Computed values

- MnFe2CoNi2 (space group P2/m, No. 10): GGA-PBE shortest distance from Co to its first shell of neighbours 2.483 Å, longest distance from Co to its first shell of neighbours 2.946 Å
- Ru3Co (space group P-6m2, No. 187), -1% biaxial strain in the (0001) plane: GGA-PBEsol (remark: doubtful) shortest distance from Co to its first shell of neighbours 2.521 Å, strain normal to the (0001) plane 0.039 %
- RuCo (space group C2/m): GGA-PBE shortest distance from Co to its first shell of neighbours 2.521 Å, longest distance from Co to its first shell of neighbours 2.647 Å
- CoCrSi2 (space group P21, No. 4): GGA-PBE shortest distance from Co to its first shell of neighbours 2.273 Å, longest distance from Co to its first shell of neighbours 2.868 Å
- Co2PdNiGe4 (space group Pm): GGA-PBEsol shortest distance from Co to its first shell of neighbours 2.269 Å, longest distance from Co to its first shell of neighbours 2.866 Å
- Ta4Co6RhCu (space group Cm, No. 8): GGA-PBEsol shortest distance from Co to its first shell of neighbours 2.321 Å, longest distance from Co to its first shell of neighbours 2.923 Å
- Ru2Co2CuAl3 (space group P2/m, No. 10): GGA-PBE shortest distance from Co to its first shell of neighbours 2.496 Å, longest distance from Co to its first shell of neighbours 2.546 Å
- Co2PtNiSi4 (space group Pm, No. 6): GGA-PBEsol shortest distance from Co to its first shell of neighbours 2.226 Å, longest distance from Co to its first shell of neighbours 2.812 Å
- Na2CoAlO4 (space group C2/m): GGA-PBEsol shortest distance from Co to its first shell of neighbours 1.933 Å, longest distance from Co to its first shell of neighbours 1.957 Å